Calculated properties

crystal  system  theory  remark  Al···N separation of the attacked centre and the leaving atom [Å]  r(Al_attacked–S_molecule) [Å]  distance d(S–H) between the molecule's S and the H being transferred [Å]  internuclear distance r from the migrating H to the leaving-group N [Å]
amorphous AlN  reaction Al-N + H2S → Al-SH + H-N of one molecule with one Al-N bond, at one 1.9 Å bond picked as typical, with the attacked Al bonded to 4 N, and the leaving N to 4 Al at angles of 112°, 116° and 121° to the bond, in the product  r2SCAN+rVV10  a learned potential made the glass; other bonds change too; the molecule falls apart with no barrier; the attacked bond doesn't fully break  1.90  2.60  2.20  1.03